Relaxed structures from a DFT study of interstitial H in amorphous Ga-Sn-Zn oxide (Ga:Sn:Zn = 1:2:4)

They can include metastable forms and reference structures, such as a clean host or a free molecule. Learned potentials proposed many of the starting structures, and made any amorphous part.

A periodic cell (Ga10HO95Sn20Zn40, charge +1), relaxed in HSE06:
166
Lattice="12.6784 0 0 0 12.6784 0 0 0 12.6784" pbc="T T T"
O 8.913 10.339 0.085
O 6.28 2.061 0.233
O 8.464 5.633 0.245
O 2.757 9.143 0.204
O 12.426 9.522 0.181
O 5.599 5.977 0.432
Zn 2.69 0.454 0.584
Zn 7.684 3.815 0.566
Zn 11.588 12.504 0.784
O 8.309 0.513 0.916
Zn 3.162 3.647 0.944
O 10.585 7.609 0.861
Zn 5.079 11.056 0.861
O 10.403 2.552 1.017
O 0.854 6.524 1.139
Sn 12.529 2.869 1.284
H 10.097 3.37 1.43
Zn 8.75 11.419 1.637
Sn 12.392 8.152 1.735
O 7.771 7.829 1.84
O 1.523 3.693 1.965
Zn 9.293 6.56 1.996
O 5.944 12.332 2.043
O 12.461 1.104 2.131
O 11.675 4.413 2.146
Sn 6.873 1.409 2.202
Ga 4.964 6.009 2.159
Zn 3.063 9.04 2.205
O 4.286 4.319 2.312
O 7.566 3.256 2.364
O 10.625 11.891 2.358
O 2.683 0.31 2.504
O 4.176 10.543 2.559
O 4.17 7.537 2.671
O 1.224 8.908 2.77
Sn 0.664 5.312 2.911
O 11.084 9.125 3.07
Zn 10.118 0.916 3.17
Ga 1.055 0.479 3.321
O 5.061 1.624 3.288
O 11.945 6.802 3.271
O 8.171 10.548 3.263
Ga 7.769 8.771 3.402
O 9.204 5.368 3.458
O 6.208 6.034 3.515
Sn 4.469 12.3 3.458
Ga 4.731 3.343 3.749
O 8.116 0.768 3.802
Zn 10.67 4.237 3.907
O 2.145 6.004 4.001
Sn 11.323 10.806 4.02
O 0.449 11.605 4.175
Zn 1.581 7.821 4.347
O 10.45 2.341 4.376
Zn 5.054 7.481 4.39
Sn 7.574 5.022 4.505
O 1.028 1.699 4.638
O 9.009 7.988 4.639
O 12.513 4.489 4.686
O 6.485 8.684 4.747
O 6.236 3.554 4.79
Sn 11.016 7.708 4.814
Sn 7.882 11.659 4.937
O 5.923 11.909 4.912
O 10.034 11.985 5.005
O 3.374 12.443 5.216
Zn 8.668 2.035 5.293
O 3.618 3.403 5.291
Zn 1.969 11.061 5.408
Zn 2.7 1.645 5.483
Zn 12.123 2.37 5.462
O 2.192 9.183 5.513
Zn 2.928 5.307 5.62
O 11.342 9.541 5.663
O 0.186 7.311 5.838
O 8.555 3.834 5.909
O 10.576 6.108 6.037
O 4.201 6.807 6.032
O 7.347 6.179 6.208
Zn 5.294 2.92 6.324
Sn 7.73 8.28 6.323
O 8.221 10.244 6.302
Sn 12.454 5.408 6.509
Zn 4.975 11.81 6.572
O 8.382 0.567 6.67
Zn 3.568 8.51 6.699
O 11.643 0.863 6.835
Ga 10.129 12.508 6.805
Zn 0.712 8.942 6.957
O 12.322 3.454 7.147
O 1.751 5.266 7.238
O 5.164 1.397 7.439
O 2.166 1.573 7.4
Zn 5.547 6.427 7.393
O 4.236 10.184 7.432
O 1.439 11.063 7.391
Ga 7.71 4.306 7.453
O 5.777 4.423 7.539
Zn 10.372 9.513 7.452
Zn 0.748 0.148 7.59
Zn 1.541 3.376 7.817
Zn 9.816 6.255 7.879
O 6.39 8.134 7.9
O 9.101 8.065 7.862
O 10.305 11.327 8.143
O 6.261 11.786 8.071
O 2.315 8.384 8.298
O 12.1 9.131 8.391
Sn 7.024 0.819 8.527
Ga 3.631 1.186 8.487
Zn 11.658 1.937 8.459
O 7.573 2.716 8.525
O 11.683 5.881 8.48
Zn 5.925 9.965 8.67
O 8.425 5.269 8.846
Sn 2.755 10.374 8.841
Zn 2.331 6.516 8.92
Ga 4.844 4.001 9.046
O 4.112 5.697 9.194
O 12.584 0.29 9.34
O 3.365 12.305 9.327
Zn 12.105 10.915 9.391
O 3.64 2.729 9.501
Zn 7.73 7.916 9.541
Zn 12.282 7.689 9.575
O 10.846 3.079 9.698
O 0.978 3.462 9.658
Zn 9.157 11.205 9.736
O 7.563 9.955 9.879
O 8.365 0.296 10.045
Sn 12.194 4.703 10.013
Zn 7.842 3.89 10.122
O 4.352 9.942 10.169
O 1.299 10.373 10.277
O 5.854 1.021 10.354
O 0.879 6.269 10.35
O 5.781 4.059 10.679
O 10.701 10.491 10.684
O 6.406 6.867 10.777
Zn 4.71 11.956 10.762
O 10.949 7.505 10.9
Zn 0.107 0.696 11.146
Zn 2.188 3.173 11.072
Sn 4.748 5.804 11.198
O 3.464 7.296 11.309
Zn 4.926 2.356 11.51
O 8.482 8.191 11.537
Sn 10.494 2.568 11.606
O 8.489 2.816 11.597
O 11.166 4.573 11.725
Ga 4.205 8.906 11.686
Ga 7.378 10.022 11.719
Sn 7.418 0.747 11.792
O 10.896 0.655 11.84
O 3.1 4.779 11.967
Sn 10.378 9.085 12.007
O 6.394 11.622 11.969
O 0.186 2.531 12.053
Zn 10.209 6.177 12.086
Zn 1.831 6.422 12.148
Sn 1.524 10.506 12.222
O 3.484 11.62 12.337
O 3.195 2.105 12.392
O 5.899 9.03 12.533
Sn 7.144 7.225 12.668
O 0.798 12.283 12.676

A periodic cell (Ga10HO95Sn20Zn40, charge +1), relaxed in r2SCAN:
166
Lattice="12.6784 0 0 0 12.6784 0 0 0 12.6784" pbc="T T T"
O 8.907 10.321 0.135
O 2.791 9.13 0.215
O 12.457 9.599 0.209
O 6.178 1.935 0.345
O 8.62 5.638 0.341
O 5.561 6.004 0.402
Zn 2.686 0.482 0.585
Zn 11.636 12.463 0.767
Zn 3.041 3.642 0.871
Zn 8.53 3.755 0.947
O 10.641 7.659 0.894
Zn 5.088 11.129 0.872
O 8.341 0.591 1.017
O 10.295 2.615 1.01
O 0.914 6.6 1.137
Sn 12.358 2.983 1.212
Zn 8.773 11.465 1.647
Sn 12.441 8.235 1.763
O 1.434 3.698 1.91
O 7.756 7.718 1.934
Zn 9.479 6.597 2.042
O 12.425 1.182 2.059
O 11.632 4.593 2.091
Ga 4.807 5.985 2.065
O 5.932 12.349 2.112
Zn 3.06 9.075 2.205
Sn 6.813 1.458 2.274
O 4.166 4.308 2.269
O 10.609 11.975 2.344
O 2.673 0.336 2.505
Zn 10.057 1.237 2.649
O 7.615 3.303 2.582
O 4.199 10.534 2.554
H 6.937 6.715 2.712
O 4.164 7.543 2.654
O 1.262 8.968 2.831
Sn 0.675 5.346 2.89
O 11.087 9.198 3.078
O 6.349 6.055 3.217
Ga 1.003 0.548 3.258
O 11.991 6.878 3.289
O 8.181 10.585 3.257
O 5.035 1.652 3.414
Ga 7.85 8.826 3.416
O 9.238 5.406 3.479
Sn 4.44 12.29 3.498
O 8.074 0.762 3.812
Ga 4.468 3.34 3.755
Zn 10.695 4.229 3.833
O 2.194 6.005 3.981
Sn 11.281 10.906 4.016
O 10.464 2.329 4.239
O 0.44 11.663 4.151
Sn 7.578 4.839 4.382
Zn 4.982 7.549 4.369
Zn 1.619 7.813 4.368
O 0.995 1.749 4.593
O 9.057 8.034 4.645
O 12.515 4.513 4.653
O 6.503 8.603 4.686
O 5.891 3.896 4.773
Sn 11.063 7.766 4.847
Sn 7.864 11.665 4.964
O 5.89 11.872 4.952
O 9.969 11.961 5.082
Zn 8.801 1.908 5.238
O 3.341 12.408 5.25
O 3.446 3.357 5.337
Zn 12.072 2.341 5.422
Zn 1.92 11.038 5.362
Zn 2.619 1.56 5.502
O 2.255 9.179 5.506
Zn 2.897 5.299 5.638
O 11.388 9.601 5.695
O 8.41 3.666 5.849
O 0.227 7.321 5.861
O 10.576 6.133 6.046
O 4.21 6.784 5.982
O 7.359 6.107 6.104
Zn 5.237 2.91 6.271
Sn 7.733 8.211 6.307
O 8.136 10.205 6.326
Sn 12.443 5.398 6.505
Zn 4.967 11.804 6.618
O 8.37 0.552 6.728
Zn 3.599 8.477 6.718
O 11.632 0.845 6.826
Ga 10.115 12.482 6.861
Zn 0.723 8.965 6.966
O 12.297 3.427 7.105
O 1.745 5.248 7.251
Zn 5.573 6.36 7.328
O 5.152 1.392 7.399
O 2.111 1.512 7.404
Ga 7.703 4.253 7.435
O 4.271 10.146 7.448
O 1.439 11.015 7.378
O 5.774 4.38 7.517
Zn 10.371 9.487 7.471
Zn 0.712 0.085 7.58
Zn 1.537 3.341 7.768
Zn 9.815 6.225 7.889
O 9.101 8.038 7.876
O 6.381 8.066 7.885
O 10.293 11.289 8.185
O 6.212 11.787 8.155
O 2.329 8.354 8.293
O 12.102 9.11 8.407
Ga 3.614 1.159 8.456
Zn 11.673 1.927 8.455
O 11.673 5.857 8.492
Sn 7.037 0.819 8.555
O 7.576 2.719 8.581
Zn 5.957 9.925 8.666
O 8.415 5.239 8.823
Zn 2.337 6.486 8.911
Sn 2.775 10.35 8.851
Ga 4.842 3.959 9.024
O 4.122 5.675 9.156
O 12.572 0.253 9.335
O 3.364 12.291 9.332
O 3.591 2.723 9.433
Zn 12.11 10.893 9.409
Zn 7.749 7.869 9.533
O 0.941 3.388 9.605
Zn 12.319 7.656 9.566
O 10.805 3.035 9.695
Zn 9.146 11.203 9.778
O 7.572 9.91 9.892
Sn 12.18 4.652 10.023
O 8.367 0.285 10.097
Zn 7.824 3.899 10.183
O 4.388 9.944 10.193
O 0.898 6.227 10.338
O 1.304 10.35 10.277
O 5.843 1.033 10.397
O 5.755 4.013 10.673
O 6.502 6.757 10.748
O 10.702 10.495 10.694
Zn 4.745 11.968 10.749
O 11.039 7.515 10.948
Zn 2.198 3.148 10.985
Zn 0.121 0.684 11.131
Sn 4.758 5.788 11.156
O 3.483 7.302 11.267
Zn 4.943 2.374 11.585
Sn 10.47 2.46 11.609
O 8.534 8.158 11.557
O 8.455 2.794 11.661
O 11.172 4.538 11.746
Ga 4.248 8.892 11.706
Ga 7.387 9.994 11.741
O 10.888 0.533 11.81
Sn 7.413 0.779 11.858
O 3.073 4.779 11.917
O 0.12 2.509 12.006
Sn 10.405 9.101 12.028
O 6.417 11.604 12.023
Zn 10.332 6.184 12.131
Zn 1.835 6.441 12.12
Sn 1.577 10.528 12.221
O 3.161 2.105 12.341
O 3.508 11.644 12.34
O 5.956 8.945 12.526
Sn 7.208 7.136 12.65
O 0.838 12.312 12.674

A periodic cell (Ga10HO95Sn20Zn40, charge +1), relaxed in HSE06:
166
Lattice="12.6784 0 0 0 12.6784 0 0 0 12.6784" pbc="T T T"
O 8.911 10.306 0.126
O 2.802 9.156 0.203
O 12.472 9.585 0.199
O 6.182 1.906 0.326
O 8.612 5.643 0.341
O 5.567 6.011 0.402
Zn 2.67 0.49 0.584
Zn 11.643 12.489 0.775
Zn 3.034 3.649 0.891
Zn 8.517 3.743 0.936
O 10.639 7.675 0.897
Zn 5.069 11.152 0.872
O 8.33 0.572 0.999
O 10.307 2.61 1.021
O 0.891 6.604 1.138
Sn 12.354 2.981 1.235
Zn 8.799 11.458 1.634
Sn 12.439 8.243 1.76
O 1.415 3.722 1.909
O 7.746 7.717 1.929
Zn 9.459 6.596 2.037
O 12.455 1.187 2.063
O 11.628 4.592 2.095
Ga 4.82 5.987 2.064
O 5.923 12.358 2.113
Zn 3.071 9.074 2.194
Sn 6.818 1.447 2.253
O 4.17 4.319 2.284
O 10.619 11.989 2.355
O 2.68 0.355 2.511
O 7.609 3.267 2.552
O 4.181 10.559 2.557
Zn 10.033 1.241 2.669
H 6.94 6.709 2.714
O 4.163 7.534 2.659
O 1.267 8.957 2.812
Sn 0.656 5.36 2.886
O 11.11 9.216 3.074
O 6.357 6.055 3.219
O 8.175 10.588 3.24
Ga 1.014 0.545 3.272
O 11.98 6.892 3.288
O 5.053 1.656 3.403
Ga 7.852 8.831 3.403
O 9.214 5.394 3.479
Sn 4.442 12.304 3.493
O 8.08 0.761 3.801
Ga 4.518 3.345 3.751
Zn 10.689 4.235 3.837
O 2.163 6.009 3.979
Sn 11.287 10.91 4.016
O 0.439 11.657 4.148
O 10.457 2.337 4.252
Sn 7.583 4.897 4.44
Zn 4.995 7.56 4.365
Zn 1.593 7.82 4.362
O 0.991 1.732 4.614
O 9.068 8.053 4.633
O 12.508 4.527 4.651
O 6.513 8.621 4.674
O 5.931 3.895 4.778
Sn 11.064 7.77 4.845
Sn 7.865 11.674 4.93
O 5.898 11.885 4.933
O 9.968 11.949 5.074
Zn 8.789 1.917 5.238
O 3.349 12.411 5.236
O 3.483 3.359 5.324
Zn 12.064 2.328 5.433
Zn 1.929 11.032 5.366
Zn 2.628 1.573 5.502
O 2.248 9.169 5.513
Zn 2.887 5.3 5.623
O 11.381 9.595 5.681
O 8.406 3.683 5.875
O 0.209 7.318 5.864
O 10.579 6.137 6.031
O 4.22 6.781 5.976
O 7.36 6.178 6.067
Zn 5.242 2.928 6.282
Sn 7.743 8.257 6.291
O 8.121 10.234 6.294
Sn 12.435 5.397 6.496
Zn 4.978 11.77 6.596
O 8.37 0.561 6.727
Zn 3.586 8.462 6.729
O 11.615 0.833 6.836
Ga 10.098 12.468 6.854
Zn 0.736 8.953 6.975
O 12.284 3.434 7.104
O 1.728 5.245 7.233
Zn 5.644 6.352 7.252
O 5.171 1.411 7.421
O 2.126 1.523 7.407
O 4.262 10.136 7.449
O 1.447 11.02 7.382
Ga 7.731 4.149 7.499
O 5.814 4.378 7.544
Zn 10.402 9.479 7.474
Zn 0.724 0.093 7.594
Zn 1.51 3.341 7.777
O 9.104 8.045 7.847
Zn 9.798 6.222 7.864
O 6.401 8.077 7.865
O 6.213 11.777 8.135
O 10.282 11.28 8.178
O 2.33 8.356 8.306
O 12.116 9.106 8.414
Ga 3.627 1.165 8.457
Zn 11.648 1.904 8.459
O 11.663 5.842 8.485
Sn 7.021 0.791 8.569
O 7.587 2.669 8.634
Zn 5.946 9.922 8.671
O 8.434 5.201 8.82
Sn 2.776 10.354 8.845
Zn 2.33 6.477 8.915
Ga 4.85 3.972 9.036
O 4.101 5.655 9.192
O 12.574 0.247 9.34
O 3.371 12.287 9.307
O 3.611 2.724 9.437
Zn 12.111 10.887 9.419
Zn 7.735 7.883 9.527
O 0.944 3.401 9.623
Zn 12.3 7.641 9.569
O 10.819 3.017 9.712
Zn 9.15 11.19 9.778
O 7.565 9.904 9.901
Sn 12.167 4.642 10.01
O 8.339 0.258 10.103
Zn 7.813 3.899 10.224
O 4.376 9.943 10.188
O 0.882 6.214 10.335
O 1.324 10.36 10.278
O 5.837 1.011 10.395
O 5.753 4.018 10.685
O 10.702 10.482 10.7
O 6.502 6.743 10.753
Zn 4.726 11.962 10.752
Zn 2.238 3.187 10.971
O 11.026 7.525 10.952
Zn 0.104 0.692 11.139
Sn 4.757 5.791 11.167
O 3.489 7.298 11.287
Zn 4.944 2.361 11.583
Sn 10.486 2.47 11.628
O 8.529 8.153 11.561
O 8.474 2.779 11.671
O 11.151 4.55 11.713
Ga 4.25 8.891 11.697
Ga 7.383 9.985 11.747
O 10.882 0.546 11.818
Sn 7.407 0.756 11.855
O 3.084 4.79 11.937
O 0.074 2.521 12.028
Sn 10.4 9.096 12.028
O 6.415 11.592 12.027
Zn 10.329 6.191 12.135
Zn 1.824 6.436 12.118
Sn 1.576 10.529 12.214
O 3.156 2.121 12.348
O 3.496 11.657 12.337
O 5.957 8.928 12.511
Sn 7.208 7.134 12.645
O 0.838 12.301 12.667

A periodic cell (Ga10HO95Sn20Zn40, charge -1), relaxed in r2SCAN:
166
Lattice="12.6784 0 0 0 12.6784 0 0 0 12.6784" pbc="T T T"
O 0.997 12.285 0.084
O 2.87 9.108 0.212
O 12.502 9.623 0.227
O 8.965 10.336 0.159
O 8.751 5.652 0.298
O 6.175 1.967 0.433
O 5.645 5.972 0.38
Zn 2.77 0.533 0.567
O 10.319 2.567 0.732
Sn 12.34 3.132 0.846
Zn 8.553 3.738 0.812
Zn 3.055 3.633 0.865
O 10.681 7.685 0.934
Zn 5.054 11.078 0.906
Zn 11.876 12.349 0.887
O 8.365 0.612 1.139
O 0.905 6.622 1.133
Zn 8.842 11.457 1.704
O 1.388 3.759 1.794
O 7.869 7.839 1.804
Sn 12.476 8.258 1.788
O 12.381 1.358 1.995
O 11.581 4.536 2.065
Ga 4.974 5.981 2.082
Zn 9.426 6.634 2.058
O 5.893 12.377 2.084
O 4.186 4.332 2.245
Zn 3.116 8.988 2.212
Sn 6.816 1.486 2.356
O 10.682 11.98 2.367
O 2.633 0.407 2.498
Zn 10.281 1.32 2.504
O 7.707 3.334 2.521
O 4.119 10.56 2.549
O 4.192 7.495 2.668
O 1.304 8.993 2.826
Sn 0.628 5.305 2.871
O 11.143 9.217 3.129
Ga 0.951 0.694 3.201
O 12.008 6.884 3.302
O 8.156 10.552 3.265
O 4.97 1.658 3.364
O 6.277 6.042 3.375
Ga 7.785 8.764 3.378
O 9.293 5.467 3.516
Sn 4.396 12.317 3.471
Ga 4.505 3.377 3.727
Zn 10.668 4.187 3.779
O 7.964 0.748 3.856
O 2.128 5.995 3.981
Sn 11.288 10.93 4.068
O 0.412 11.772 4.129
O 10.426 2.3 4.198
Sn 7.575 4.849 4.272
Zn 5.106 7.371 4.381
Zn 1.599 7.807 4.361
O 0.951 1.807 4.613
O 6.037 3.646 4.704
O 12.45 4.515 4.669
O 9.058 8.086 4.652
O 6.488 8.632 4.706
Sn 11.052 7.777 4.857
O 5.818 11.815 4.916
Sn 7.806 11.651 4.957
O 9.936 11.934 5.102
Zn 8.714 1.968 5.153
O 3.296 12.457 5.227
O 3.458 3.416 5.294
Zn 1.867 11.109 5.328
Zn 12.003 2.358 5.436
Zn 2.611 1.619 5.463
O 2.131 9.243 5.488
Zn 2.895 5.343 5.625
O 11.389 9.611 5.749
O 8.421 3.725 5.836
O 0.216 7.324 5.875
O 4.15 6.857 6.008
O 7.432 6.144 6.066
O 10.573 6.195 6.128
Zn 5.217 2.96 6.266
Sn 7.719 8.217 6.308
O 8.071 10.222 6.377
O 8.242 0.542 6.536
Sn 12.418 5.407 6.523
Zn 3.54 8.581 6.614
Zn 4.913 11.863 6.588
O 11.529 0.894 6.876
Ga 9.998 12.532 6.866
Zn 0.665 9.001 6.957
O 12.261 3.432 7.129
Ga 7.554 4.574 7.241
O 1.729 5.272 7.231
O 5.074 1.355 7.277
O 5.618 4.614 7.306
O 2.085 1.54 7.375
O 4.24 10.194 7.41
O 1.403 11.056 7.381
Zn 10.343 9.544 7.533
Zn 0.656 0.123 7.563
Zn 5.256 6.547 7.618
Zn 1.546 3.378 7.708
O 6.368 8.117 7.918
O 9.082 8.065 7.918
Zn 9.841 6.259 7.971
O 10.205 11.362 8.22
O 6.125 11.856 8.172
O 2.34 8.38 8.27
Sn 6.981 0.916 8.402
Ga 3.582 1.188 8.428
O 12.088 9.111 8.443
Zn 11.69 1.98 8.517
O 6.931 2.957 8.555
O 11.664 5.775 8.586
Zn 5.981 9.991 8.629
O 8.421 5.197 8.749
Sn 2.767 10.371 8.831
H 8.626 0.929 8.918
Zn 2.385 6.514 8.926
Ga 5.133 3.872 8.95
O 4.188 5.657 9.147
O 3.333 12.328 9.328
O 12.601 0.255 9.354
O 3.747 2.739 9.399
O 1.018 3.366 9.546
Zn 7.763 7.963 9.548
Zn 12.154 10.91 9.46
Zn 12.308 7.628 9.586
O 7.583 10.047 9.917
Zn 9.181 11.282 9.89
O 10.861 2.931 9.961
Zn 7.844 3.95 10.117
Sn 12.293 4.596 10.12
O 4.403 9.958 10.156
O 0.966 6.252 10.309
O 1.338 10.361 10.3
O 5.969 0.944 10.437
O 5.799 4.068 10.72
O 6.543 6.77 10.722
O 10.729 10.399 10.655
Zn 4.744 11.964 10.712
O 8.83 0.252 10.945
Zn 2.321 3.139 10.969
O 11.065 7.447 11.004
Zn 0.373 0.754 11.12
Sn 4.783 5.788 11.149
O 3.511 7.309 11.218
Sn 10.065 1.817 11.486
Zn 5.074 2.426 11.544
O 8.536 8.222 11.515
O 8.347 2.878 11.615
Ga 4.302 8.884 11.667
Ga 7.437 9.963 11.784
O 11.308 0.392 11.903
O 3.099 4.802 11.908
O 0.698 2.431 11.994
O 11.777 4.637 12.015
Sn 10.425 9.068 12.042
Sn 7.258 0.649 12.071
Zn 1.848 6.423 12.127
O 6.374 11.506 12.103
Sn 1.658 10.513 12.248
O 3.375 2.114 12.349
Zn 10.615 6.098 12.322
O 3.557 11.642 12.316
O 5.983 8.901 12.504
Sn 7.277 7.113 12.64

A periodic cell (Ga10HO95Sn20Zn40, charge -1), relaxed in HSE06:
166
Lattice="12.6784 0 0 0 12.6784 0 0 0 12.6784" pbc="T T T"
O 0.994 12.27 0.075
O 2.891 9.133 0.199
O 12.525 9.604 0.217
O 8.969 10.327 0.156
O 8.744 5.668 0.309
O 6.204 1.953 0.424
O 5.647 5.987 0.379
Zn 2.755 0.543 0.565
O 10.333 2.567 0.739
Sn 12.341 3.139 0.848
Zn 8.54 3.742 0.816
Zn 3.05 3.648 0.875
O 10.682 7.702 0.936
Zn 5.031 11.097 0.903
Zn 11.88 12.367 0.883
O 8.358 0.595 1.131
O 0.887 6.625 1.133
Zn 8.861 11.45 1.706
O 1.375 3.781 1.789
O 7.852 7.845 1.805
Sn 12.477 8.263 1.784
O 12.398 1.366 1.996
O 11.584 4.538 2.062
Ga 4.981 5.981 2.082
Zn 9.406 6.643 2.058
O 5.882 12.387 2.076
Zn 3.133 8.987 2.204
Sn 6.829 1.472 2.349
O 4.193 4.336 2.252
O 10.696 11.984 2.374
O 2.64 0.426 2.502
Zn 10.314 1.325 2.518
O 7.697 3.315 2.519
O 4.103 10.583 2.553
O 4.195 7.486 2.676
O 1.312 8.978 2.806
Sn 0.615 5.316 2.865
O 11.166 9.226 3.132
Ga 0.958 0.691 3.206
O 12.003 6.896 3.302
O 8.154 10.552 3.268
O 4.993 1.659 3.359
O 6.278 6.024 3.376
Ga 7.792 8.767 3.382
O 9.273 5.453 3.504
Sn 4.403 12.328 3.468
Ga 4.53 3.374 3.72
Zn 10.67 4.197 3.781
O 7.962 0.737 3.851
O 2.104 5.996 3.975
Sn 11.294 10.928 4.068
O 0.411 11.764 4.12
O 10.427 2.308 4.205
Sn 7.573 4.849 4.279
Zn 5.119 7.355 4.385
Zn 1.574 7.811 4.354
O 0.943 1.786 4.627
O 9.07 8.082 4.648
O 6.044 3.651 4.71
O 12.449 4.526 4.665
O 6.503 8.612 4.705
Sn 11.057 7.777 4.859
Sn 7.808 11.652 4.949
O 5.825 11.815 4.901
Zn 8.712 1.961 5.15
O 9.942 11.915 5.1
O 3.303 12.459 5.211
O 3.471 3.413 5.277
Zn 1.873 11.107 5.327
Zn 11.998 2.349 5.446
Zn 2.611 1.623 5.463
O 2.116 9.239 5.489
Zn 2.882 5.342 5.612
O 11.385 9.602 5.739
O 8.41 3.723 5.831
O 0.204 7.32 5.877
O 4.149 6.856 6.012
O 7.437 6.145 6.062
O 10.585 6.194 6.12
Zn 5.213 2.973 6.27
Sn 7.727 8.217 6.301
O 8.059 10.217 6.35
O 8.246 0.531 6.527
Sn 12.418 5.404 6.513
Zn 3.52 8.579 6.615
Zn 4.918 11.847 6.572
O 11.511 0.888 6.886
Ga 9.988 12.516 6.862
Zn 0.667 8.996 6.963
O 12.25 3.439 7.128
Ga 7.557 4.574 7.234
O 1.713 5.267 7.215
O 5.075 1.364 7.285
O 5.633 4.609 7.326
O 2.089 1.548 7.376
O 4.232 10.19 7.409
O 1.41 11.059 7.385
Zn 10.355 9.54 7.534
Zn 0.663 0.127 7.58
Zn 5.264 6.543 7.612
Zn 1.523 3.38 7.722
O 6.382 8.118 7.908
O 9.084 8.06 7.9
Zn 9.842 6.252 7.957
O 10.193 11.354 8.218
O 6.116 11.858 8.159
O 2.34 8.388 8.28
Sn 6.959 0.91 8.409
Ga 3.584 1.195 8.426
O 12.091 9.108 8.45
Zn 11.663 1.972 8.518
O 6.921 2.939 8.57
O 11.664 5.764 8.59
Zn 5.981 9.995 8.623
O 8.431 5.177 8.732
Sn 2.77 10.376 8.824
H 8.595 0.878 8.913
Zn 2.392 6.52 8.943
Ga 5.137 3.869 8.965
O 4.197 5.661 9.155
O 3.333 12.328 9.307
O 12.595 0.253 9.358
O 3.751 2.74 9.399
Zn 7.759 7.975 9.545
Zn 12.159 10.9 9.476
O 1.017 3.382 9.563
Zn 12.294 7.619 9.594
O 7.587 10.048 9.925
Zn 9.189 11.293 9.902
O 10.867 2.924 9.975
Zn 7.839 3.946 10.112
Sn 12.287 4.595 10.117
O 4.396 9.961 10.149
O 0.958 6.247 10.309
O 1.359 10.367 10.301
O 5.971 0.927 10.447
O 5.791 4.072 10.729
O 6.548 6.76 10.73
O 10.731 10.399 10.675
Zn 4.727 11.965 10.709
O 8.825 0.284 10.946
Zn 2.33 3.154 10.979
O 11.05 7.453 11.01
Zn 0.354 0.767 11.126
Sn 4.79 5.792 11.153
O 3.522 7.306 11.223
Sn 10.057 1.836 11.502
O 8.532 8.22 11.522
Zn 5.087 2.419 11.557
O 8.372 2.913 11.621
Ga 4.308 8.883 11.652
Ga 7.438 9.953 11.787
O 11.293 0.415 11.909
O 3.11 4.815 11.915
O 0.702 2.437 12.011
O 11.769 4.636 12.002
Sn 10.417 9.062 12.043
Sn 7.255 0.617 12.077
Zn 1.845 6.417 12.127
O 6.377 11.491 12.109
Sn 1.661 10.511 12.241
Zn 10.614 6.102 12.33
O 3.547 11.656 12.311
O 3.382 2.128 12.361
O 5.986 8.889 12.485
Sn 7.277 7.116 12.639
